Simulation summary

PET-OMat-S+D3(BJ) (machine-learned potential) predicts that a neutral Br vacancy in Al2S2ClBr (space group Cm) (36-atom cell, from the pure elements) has an E_f of 3.3 eV.
r2SCAN+rVV10 predicts that Heᵢ⁰ in LiSrCuF₆ (lithium strontium copper fluoride) (space group P312, #149) (relative to the pure elements, supercell of 27 atoms) has an E_f of 0.3 eV.
PBEsol predicts that a neutral Sb-on-Pd antisite in MgPt4PdSb (space group P4/mmm) (28-atom cell, from the pure elements) (remark: doubtful) has an E_f of 0.4 eV.
PBEsol gives V_Hf⁰ in ZrSi2-type HfGe₂ (hafnium-rich, 30 atoms/cell) an E_f of 2.4 eV.
PBEsol predicts that V_Mg⁰ in MgLaCu₂Si₂ (magnesium lanthanum copper silicide) (space group C2/m, #12) (relative to the pure elements, supercell of 24 atoms) (remark: doubtful: it relaxed to a cell whose proportions differ from the given one's by over 8%) has an E_f of 2.0 eV.
PBEsol gives Hᵢ⁰ in Mo₂Si₃C₅ (space group Cm, #8) (relative to the pure elements, supercell of 30 atoms) an E_f of 0.3 eV.
MACE-MPA-0 (machine-learned potential) gives a neutral C vacancy in Al2C (space group P63/mmc) (54-atom cell, C-rich) an E_f of 1.4 eV.
mBEEF gives V_As⁰ (site 3 of 5) in In₄Ga₂PAs₅ (space group Pm, #6) (relative to the pure elements, supercell of 24 atoms) (remark: doubtful: it includes the strain energy of another functional's geometry) an E_f of 2.7 eV.
PBEsol gives V_Ni⁰ in RbNiBr₃ (rubidium nickel bromide) (space group P6₃/mmc, #194) (relative to the pure elements, supercell of 30 atoms) (remark: not the ground state) an E_f of 1.0 eV.
r²SCAN predicts that a neutral Si vacancy in YPd7Si2 (space group I4/mmm) (30-atom cell, from the pure elements) has an E_f of 2.7 eV.
r2SCAN+rVV10 predicts that Snᵢ⁰ in Co-Ga-Sn compound Co₅Ga₃Sn₂ (space group P2₁/m, #11) (relative to the pure elements, supercell of 40 atoms) (remark: doubtful: a label or description may not fit the structure that was computed) has an E_f of 1.6 eV.
r²SCAN predicts that V_Rh⁰ in Rh-Co compound Rh₃Co (space group P6₃/mmc, #194) (cobalt-rich, 24 atoms/cell) has an E_f of 1.9 eV.
r²SCAN gives a neutral Ti vacancy (next to 3 C and 3 N) in Ti8C4N3O (space group R-3m) (32-atom cell, from the pure elements) an E_f of 6.0 eV.
AM05 gives Au_Sn⁰ in Ag-Au-Sn compound AgAuSn (space group F-43m, #216) (relative to the pure elements, supercell of 24 atoms) (remark: doubtful: it includes the strain energy of another functional's geometry) an E_f of 1.2 eV.
r2SCAN+rVV10 predicts that V_S⁰ (next to 1 Hf and 2 Nb) in SnHfNb₂S₈ (tin hafnium niobium sulfide) (space group P2/m, #10) (relative to the pure elements, supercell of 24 atoms) (remark: doubtful: it includes the strain energy of another functional's geometry) has an E_f of 2.9 eV.
HSE06 gives V_P⁰ (site 5 of 5) in InGa₆P₅As₂ (space group R3m, #160) (relative to the pure elements, supercell of 42 atoms) (remark: doubtful: it includes the strain energy of another functional's geometry) an E_f of 4.0 eV.
HSE06 predicts that Asᵢ⁰ in K₂Sc₂As₂O (space group I4/mmm, #139) (relative to the pure elements, supercell of 35 atoms) (remark: doubtful: it includes the strain energy of another functional's geometry) has an E_f of 2.4 eV.
r²SCAN predicts that V_In⁰ (next to 3 As and 1 P) in In₂Ga₃P₄As (space group Cm, #8) (relative to the pure elements, supercell of 30 atoms) has an E_f of 2.8 eV.
r2SCAN+rVV10 gives Ge_S⁰ in Ni₅GeS₂ (space group I4/mmm, #139) (relative to the pure elements, supercell of 32 atoms) an E_f of 1.5 eV.
PBEsol gives a neutral Sb vacancy in CuSnSb (space group P3m1) (27-atom cell, from the pure elements) an E_f of 1.4 eV.
HSE06 predicts that V_Ta⁰ (site 3 of 4) in Ta₂NbCN₂ (space group Cm, #8) (relative to the pure elements, supercell of 36 atoms) (remark: doubtful: it includes the strain energy of another functional's geometry) has an E_f of 4.2 eV.
BEEF-vdW gives V_Sr⁰ in Sr-Ag-Sn compound SrAg₆Sn₂ (space group P4/mmm, #123) (relative to the pure elements, supercell of 36 atoms) (remark: doubtful: it includes the strain energy of another functional's geometry) an E_f of 2.8 eV.
GAM predicts that V_Au⁰ (site 3 of 3) in Au-Sn compound AuSn₃ (space group C2, #5) (tin-rich, 32 atoms/cell) (remark: doubtful: it includes the strain energy of another functional's geometry) has an E_f of 0.2 eV.
LDA predicts that V_Mg⁰ in Mg-In compound MgIn₂ (space group I4/mmm, #139) (magnesium-rich, 27 atoms/cell) (remark: doubtful: it includes the strain energy of another functional's geometry) has an E_f of 0.6 eV.
LDA predicts that V_As⁰ in YAsTe (space group P4/nmm, #129) (relative to the pure elements, supercell of 48 atoms) (remark: doubtful: it includes the strain energy of another functional's geometry) has an E_f of 1.5 eV.
r2SCAN+rVV10 predicts that V_Ba⁰ (site 1 of 2) in Ba₃Y₂MoO₉ (barium yttrium molybdenum oxide) (space group P-3m1, #164) (relative to the pure elements, supercell of 30 atoms) has an E_f of 9.5 eV.
rMS-RPBEl predicts that V_Al⁰ in Mg-Pd-Ga-Al compound Mg₃PdGa₂Al₃ (space group P31m, #157) (relative to the pure elements, supercell of 27 atoms) (remark: doubtful: it includes the strain energy of another functional's geometry) has an E_f of 1.5 eV.
r²SCAN predicts that a neutral C vacancy (next to 6 V) in Ta3V2C5 (space group R-3m) (40-atom cell, from the pure elements) has an E_f of -0.3 eV.
r²SCAN gives Hᵢ⁰ in SnSi₁₁ (tin silicide) (space group P31m, #157) (silicon-rich, 36 atoms/cell) (remark: doubtful: it includes the strain energy of another functional's geometry) an E_f of 1.5 eV.
PBEsol gives a neutral Cu-on-Si antisite in SrMgCu2Si2 (space group P-3m1) (24-atom cell, from the pure elements) an E_f of 0.8 eV.
SevenNet-l3i5 (machine-learned potential) predicts that V_Cu⁰ (3-fold site) in Ca₂LaCu₄Si₄ (calcium lanthanum copper silicide) (space group Immm, #71) (relative to the pure elements, supercell of 33 atoms) has an E_f of 1.1 eV.
r2SCAN+rVV10 gives V_S⁰ in MnS₂O₆F₂ (space group P-3, #147) (relative to the pure elements, supercell of 33 atoms) (remark: doubtful) an E_f of 10.2 eV.